Calculated properties

According to hybrid DFT (HSE06), hexagonal TiIrCo (P6_3/mmc, No. 194) has a mean density of states in a window of roughly ±0.4 eV centred on E_F of 0.370 states/eV per atom.
According to DFT (r2SCAN), a Zn substitutional on vanadium (12-fold site) in tetragonal V3B2 (P4/mbm, No. 127) (1 of 18 replaced) has a mean density of states in a window of roughly ±0.4 eV centred on E_F of 0.389 states/eV per atom.
According to hybrid DFT (HSE06), Ga substituting for Cu in L12 AuCu3 (Pm-3m) (1 in 24) (remark: doubtful) has a mean density of states in a window of roughly ±0.4 eV centred on E_F of 0.236 states/eV per atom.
At the hybrid DFT (HSE06) level, a neutral Nb interstitial in trigonal ZnNbF6 (P312, No. 149) (supercell size: 24 atoms) (remark: doubtful: the run may have ended in a false, metastable or unconverged electronic or spin state) shows a mean density of states in a window of roughly ±0.4 eV centred on E_F of 0.268 states/eV per atom.